DFT results

- RbLiPa2S5 in I4/mcm: r²SCAN shifted to the HSE06 gap refractive index perpendicular to the c axis at 589 nm 1.82, RI at 589 nm (along c) 2.50
- Ba2PdZn7 in P-4m2: DFT-r2SCAN Ba 5p electron count per atom (filled states) 6.0, Ba 5p-band center vs. E_F (occupied states) -13.58 eV, Pd 4d electron count per atom (filled states) 9.7, Pd 4d-band center vs. E_F (occupied states) -2.83 eV, Zn 3d electron count per atom (filled states) 10, Zn 3d-band center vs. E_F (occupied states) -7.37 eV
- Cd4SeF6 in R-3m: DFT-r2SCAN energy offset between the first and second valence bands 0.00 eV
- KZnAs in P63/mmc: r²SCAN+rVV10 shear modulus G 27.8 GPa, elastic modulus (E) 67.0 GPa, Poisson's coefficient ν 0.21, density 3.86 g/cm³, bulk modulus 33.3 GPa, universal anisotropy 1.3